crystal, symmetry, system, theory, result
YPdAs, P4/nmm, "neutral He at an interstitial site (He_i), calculated in a cell of 24 atoms", r²SCAN, N(E) within ~0.4 eV of E_F 0.103 states/eV per atom
stannite Cu2ZnGeSe4, I-42m, "Ir substituting for Ge, 1 in 4", TM, computed E_LUMO − E_HOMO 0.000 eV